First-principles data

We ran HSE on a single vacancy complexed with the H interstitial in silicon (Si) (charge 0, spin 1/2, about Cs symmetry, nucleus: Si with 4 Si at 2.34 to 2.38 Å, 5.95 Å from the atom with the most spin, mean of 2 alike) (remark: the isotropic part lacks core polarization) and found that its ²⁹Si HFC A$_{xx}$ (principal value of smallest magnitude) is -12.3 MHz, its ²⁹Si principal hyperfine coupling constant (intermediate in magnitude) is -12.5 MHz and its silicon-29 hyperfine interaction along the principal axis of strongest coupling is -21.3 MHz.